First-principles data

Ba6Sb3O2 in I4/mmm
functional: r2SCAN+rVV10
atomic volume: 35.3 A^3/atom